DFT results

| Crystal | Symmetry | Theory | Unit-cell parameter a [Å] | b [Å] | Cell length c [Å] | Density [g/cm^3] | Mean nearest-neighbor separation [Å] | Lattice angle β of the conventional cell [degrees] |
|---|---|---|---|---|---|---|---|---|
| S7SeW4 | Pm | PBE+D3(BJ) | 5.485 | 3.168 | 12.23 | 8.118 | 2.417 | 90.02 |